According to ωB97M-V//ωB97X-D3(BJ), the gas-phase dissociation Zr(CH2SiMe3)Cl3⁺ (rearranged) → ZrCl3 + CH2SiMe3⁺ (rearranged) (remark: not checked against measurements) has a dissociation energy at 0 K of 0.60 eV. At the ωB97M-V/SMD//B3LYP-D4 with 12 explicit outer waters and a learned potential's vibrations level, the aqueous conversion of [Ni(C3H4N2)(OH)(H2O)4]⁺ (octahedral, triplet, ligand bound by 1 ring N, protonated at ring N) to [Ni(C3H3N2)(H2O)5]⁺ (octahedral, triplet, ligand bound by 1 ring N) (balanced by liquid water; ligand, in any protonation state: pyrazole) (remark: not checked against measurements; unsure by about 10 kJ/mol) shows a standard Gibbs energy change at 25 °C of 23.0 kJ/mol. According to transition-state theory on rev-vdW-DF2//r2SCAN+rVV10, the reaction O-H* + HfCp2Me2 → O-Hf(C5H5)Me2* + CpH (HfCp2Me2 = bis(cyclopentadienyl)dimethylhafnium) on amorphous SiO2 with 4.1 OH per nm² (1.45 nm² cell, gas at 10 Pa) (remark: this method missed its lab check on sticking probabilities; one patch of a glass that a learned potential made; the saddle may be that of another motion; the slab has a lower form; with estimated vibrations) has a log10 of the net rate per site in s⁻¹, ignoring competing reactions (150 °C) of -8.1, a log10 of the net rate per site in s⁻¹, ignoring competing reactions (250 °C) of -6.9, a log10 of the net rate per site in s⁻¹, ignoring competing reactions (350 °C) of -6.1 and a log10 of the net rate per site in s⁻¹, ignoring competing reactions (450 °C) of -5.5. According to r2SCAN ΔSCF on r2SCAN+rVV10 geometries, a C atom (bonded to F and 2 C, and to Zn of the surface) of intact adsorbed hexafluorobutadiene on bare a-InGaZnO4 surface (adsorption density 0.86 nm⁻²) (remark: its lab check passed, but had no case like this; one small patch, and a learned potential made the glass; a bond of the surface opens) has a core-level C 1s binding energy (from the vacuum level of the adsorbate-free surface, calibrated to one measured line) of 292.03 eV.